Si(111), with one H on each top Si atom, after adsorbing 2.6 HF per nm² (1.15 nm² cell) was studied in r²SCAN+rVV10 (remark: a rebuilt layer, which a real surface needn't reach), where its number of broken back bonds in the cell equals 3.